At the SOGGA11-X level, rock salt magnesium selenide (space group Fm-3m) shows a calculated bandgap of 4.44 eV. In experiments on MgSe (zinc blende, F-43m), the band gap is 4.05 eV (300 K). According to DFT-LDA, ZrCuAl (space group P63/mmc) (on the lattice of TiCuAl) has a calculated bandgap of 0.00 eV. At the rSCAN level, HgYAuGa (space group F-43m) (same cell size and shape as MgYAuGa) shows a calculated bandgap of 0.00 eV. At the HSE06 hybrid DFT level, InGa3Al2As6 (space group Pmm2) shows a calculated bandgap of 1.39 eV. According to r2SCAN meta-GGA, Fe2CoPtNi2 (space group P4mm) has a calculated bandgap of 0.00 eV. According to DD-r²SCANH+SOC, KNaCdS2 (space group I-4m2) has a calculated bandgap of 3.33 eV. According to rev-vdW-DF2, ordered WS1.5Se0.5 (space group P3m1) has a calculated bandgap of 0.91 eV. According to HSE06 hybrid DFT, BeLi2SiTe4 (space group I-4) has a calculated bandgap of 2.21 eV.